Simulation summary

HSE06 gives monoclinic Mg3CaSi4O12 (#5) a calculated band gap of 6.7 eV.

r2SCAN predicts that Zr2Zn3Al (Pmm2) has a volume of 17 Å³ per atom.